Q: What does transition-state theory on optB88-vdW//r2SCAN+rVV10 give for the reaction MoO2Cl2 → MoO2Cl* + Cl* at a full inhibitor layer of butylphosphonic acid (bound by BuPO3H2 → PC4H10O3* + ½ H2; 5.9 per nm²), less one molecule per cell, on bare Mo(110) surface (1.54 nm² cell, gas at 10 Pa) (remark: not checked against measurements; from a constrained structure, not a true saddle; other bonds change too; the adsorbed precursor is ionized, so this holds only at about one per cell; the product can fall back, so it assumes a further step that takes 1 s; the reference layer relaxed to a lower form; the top may be a constrained point on the way into the layer; with estimated vibrations)?
A: The log10 of the net rate per site in s⁻¹, ignoring competing reactions (250 °C) is -8.0, the log10 of the net rate per site in s⁻¹, ignoring competing reactions (400 °C) is -8.8 and the log10 of the net rate per site in s⁻¹, ignoring competing reactions (550 °C) is -9.8.

Q: What does HSE06 ΔSCF on r2SCAN+rVV10 geometries give for an O atom (in a molecule with no bond to the surface; bonded to H and C; donating an H bond to N) of intact adsorbed HCOOH on β-Si3N4(0001) surface with 6.0 NH2 and 6.0 NH groups per nm² (coverage 0.67 per nm²) (remark: its lab check passed, but had no case like this)?
A: The core-level O 1s binding energy (from the vacuum level of the adsorbate-free surface, calibrated to one measured line) is 537.06 eV.

Q: What does harmonic transition-state theory on optB88-vdW//rev-vdW-DF2 give for MoF(ads) + H(ads) → Mo(ads) + HF(ads) on Si-terminated Mo5Si3(110) (remark: the same calculation in rev-vdW-DF2 missed its lab check on barriers; the saddle is only one stage's, and another may be higher; DFT didn't follow the whole path; the saddle is mainly another motion than the bond's breaking)?
A: The log10 of the forward rate constant in s⁻¹ (200 °C, per site at unit coverages) is -11.5, the log10 of the forward rate constant in s⁻¹ (300 °C, per site at unit coverages) is -6.9, the log10 of the forward rate constant in s⁻¹ (400 °C, per site at unit coverages) is -3.6 and the log10 of the backward rate constant in s⁻¹ (300 °C, per site at unit coverages) is 12.8.

Q: What does rev-vdW-DF2 give for Al in place of one Si atom 4.6 Å below the Si-terminated NiSi2(111) surface (remark: this method missed its lab check on pure metals)?
A: The substitution energy (Al taken from solid Al, Si returned to solid Si) is -0.79 eV.

Task: estimate the PBE0-D3(BJ)//ωB97X-D3(BJ) result for the gas-phase dissociative ionization e⁻ + Te(NMe2)2 → Te(NMe2) + NMe2⁺ + 2 e⁻ (remark: not checked against measurements; a ground state's spin is unsure; the ion is taken intact, though it has a lower isomer).
Answer: thermochemical threshold energy at 0 K 10.32 eV

Task: estimate the HSE06 on r2SCAN geometries result for an H atom (neighbours In at 2.23 Å (which has 5 O); nearest O at 1.76 and 2.51 Å; H at 2.27 Å) at an O vacancy holding two H (charge +1; as two H on metals; the missing O was bonded to 2 In, 1 Ga and 1 Zn; nearest metals Ga at 1.7 Å, Zn at 2.0 Å, In at 2.6 Å, In at 2.9 Å and Ga at 3.1 Å) in reduced-density amorphous InGaZnO4 (ρ = 5.53 g cm⁻³) (remark: a learned potential made the glass; the structure isn't a minimum in HSE06; this form is never the stable one in HSE06).
Answer: net s spin on the atom (in its PAW sphere) 0.231 electrons

Task: estimate the ωB97M-V/SMD//B3LYP-D4 result for Sc-O bond breaking by HF2⁻(aq) in Sc2O3 modeled as a Sc(OH)2(H2O)-OSc(OH)2(H2O) cluster (3 further explicit waters, etchant at 1 mol/L, an alternative to the lowest path found, a path on which the metal first binds the new group) (remark: this method missed its lab check; the metal has fewer neighbors than in many solids, so may react far more easily than its film; the metal may hold too few waters; ωB97M-V's barriers on metals are below measured ones; forms with a further bridge, which can be much lower, were left out).
Answer: Gibbs energy barrier at 25 °C (largest rise from the reactants or any minimum reached first) 56.8 kJ/mol

Q: What does LAK on r2SCAN geometries give for an In atom (neighbours O at 2.15, 2.16, 2.19, 2.20 and 2.32 Å; nearest metal In at 3.09 Å; 2.14 Å from the defect) with the most spin in its sphere at an O vacancy (charge +1; the missing O was bonded to 4 In; nearest metals In at 2.1 Å, In at 2.2 Å, In at 2.3 Å, In at 2.7 Å and Ga at 3.6 Å) in amorphous In-Ga oxide (In:Ga = 2:1) (remark: not checked against measurements; a learned potential made the glass; the isotropic part lacks core polarization; this form is never the stable one in HSE06)?
A: The isotropic ¹¹⁵In hyperfine coupling is 1927 MHz, the principal ¹¹⁵In hyperfine value (smallest in size) is 1852 MHz, the principal ¹¹⁵In hyperfine value (middle in size) is 1854 MHz and the principal ¹¹⁵In hyperfine value (largest in size) is 2074 MHz.

Q: What does optB88-vdW//r2SCAN+rVV10 give for the reaction Hf(NEtMe)4 → Hf(NEtMe)3* + NEtMe* (Hf(NEtMe)4 = tetrakis(ethylmethylamido)hafnium) at a full inhibitor layer of butanal (bound by butanal → C4H7O* + ½ H2; 3.8 per nm²), less one molecule per cell, on bare Ru(0001) surface (1.57 nm² cell) (remark: not checked against measurements)?
A: The transition-state energy (relative to the separated reactants) is 0.32 eV, the activation barrier (from the adsorbed state) is 1.68 eV, the shift of the transition-state energy by the inhibitor (inhibited less uninhibited surface, each at its best site) is 2.63 eV and the reaction energy (from the separated reactants to the adsorbed products) is -1.32 eV.

Q: What does HSE06 give for S_i (intralayer) in free-standing monolayer 1T-PtS2 (remark: the same atoms are lower as another defect; such sites, shapes and spins missed their lab check)?
A: The net spin moment (charge 0) is 2 μB and the net spin moment (charge -1) is 1 μB.

Task: estimate the r2SCAN-D4/SMD//B3LYP-D4 result for aq. HO2⁻ oxidation of Si(SiH3)2F-SiH3 (Si-Si bond, Si cluster model) (3 further explicit waters, etchant at 1 mol/L, multistep oxidation) (remark: this method missed its lab check; the change with temperature is unreliable; rough, as its top isn't a saddle).
Answer: log10 of the Eyring rate per bond in s⁻¹ (80 °C, 1 mol/L of etchant) 7.9

Q: What does PBE0-D3(BJ)//ωB97X-D3(BJ) give for fragmentation of the vapor-phase THF complex SiCl2(C4H8O) on electron capture into a SiCl2⁻ ion and a THF molecule (thf: tetrahydrofuran) (remark: not checked against measurements)?
A: The thermochemical threshold energy at 0 K is -0.49 eV.

Task: estimate the HSE06-D3(BJ) on r2SCAN+rVV10 geometries result for an AbA-BcB-stacked parallel H-MoTe2 bilayer (under a vertical pressure of 4 GPa, sites lettered from the bottom, anions in capitals) (remark: not checked against measurements).
Answer: electrostatic potential step (vacuum above minus below) -105.9 mV

Q: What does r2SCAN+rVV10 give for an isolated slab with 6 metal-atom layers built from bulk P42/nmc HfO2 in the (001) orientation (indexed on a 3.6 × 3.6 × 5.2 Å cell, with 2 × (O replaced by NH) on each face per 25 Å² cell) (remark: not checked against measurements; it may have no barrier to the lower form; only metastable)?
A: The surface energy (mean of both faces, relative to the crystal and free NH3 and H2O at 0 K) is 3.14 J/m², the energy relative to the bulk monoclinic (P21/c) phase and free NH3 and H2O at 0 K is 959.3 meV per cation, the energy change from the bare film (per O replaced by NH, taking up NH3 and giving off H2O, negative if favorable) is 1.087 eV and the energy above the lowest structure found for this film is 28 meV per cation.

Q: What does scalar-relativistic PBE0 give for the helium–thallium neutral-atom pair in isolation (lowest electronic state found, classical scattering by the repulsive part of the potential, by centre-of-mass energy) (remark: not checked against measurements)?
A: The momentum-transfer cross section (at 100 eV) is 1.92 Å², the momentum-transfer cross section (at 300 eV) is 0.984 Å², the momentum-transfer cross section (at 1000 eV) is 0.422 Å² and the momentum-transfer cross section (at 3000 eV) is 0.168 Å².

Q: What does HSE06 give for N_O in a-In2O3 (at an O site originally bonded to In at 2.06 Å, In at 2.08 Å, In at 2.19 Å, In at 2.24 Å) (remark: a learned potential made the glass; not checked against measurements, and a related check on crystals missed; a single hole may be bound too weakly; one site in one model)?
A: The effective correlation energy U is -0.39 eV.